Simulation summary

Q: What does HSE06 give for a Hf atom (bonded to 7 O at 2.01 to 2.39 Å; 2.3 Å from the defect's centre; 2.0 Å into the amorphous HfO2 from the SiO2/HfO2 interface nearest the channel's upper face) at an O vacancy (charge +2; 3.5 Å into the amorphous HfO2 from the SiO2/HfO2 interface nearest the channel's upper face) in a stack of HfO$_2$/SiO$_2$ on a (001)-oriented silicon substrate (remark: one small model of the interface; atoms move off their sites; the defect has rebonded away from its first site)?
A: The ground-state IAO charge of Hf is 1.58 e.